Calculated properties

Within PW91, GeHfO3 (space group Amm2) (remark: doubtful: it includes the strain energy of another functional's geometry) is found to have a formation energy of -2.41 eV atom⁻¹.